Compound  Space group  Functional  V/N [Å3/atom]
Hg7S2Se3Te2  R3m  DFT-PBEsol  29